{"compound": "orthorhombic BaCaHgF6", "space_group": "No. 44", "method": "SevenNet-l3i5 (machine-learned potential)", "bulk modulus [GPa]": 81}